According to HISS, an O vacancy near the interface of Al2SiO5 on GaN(0001) (0.8 Å into the amorphous Al2SiO5 from interface 1, the Ga face, (0001), of GaN against Al2SiO5) (remark: one site in one model; shallow levels aren't counted; a lower structure may be missing) has a q(EF = E_VBM), GaN of 2 e and a stable charge state for the Fermi level at the GaN conduction band minimum of 0.00 e. According to PBEsol on HSE06 geometries, the Nb_Zr–La_Zr pair in monoclinic zirconium(IV) oxide in P2₁/c (charge +1, spin 1/2, about C1 symmetry, nucleus: Zr with 7 O at 2.03 to 2.51 Å, 2.51 Å from the atom with the most spin) (remark: a lower, rearranged state exists; the isotropic part is numerically unsure by about 3 MHz; the isotropic part lacks core polarization) has a ⁹¹Zr isotropic hyperfine coupling constant of 8.73 MHz.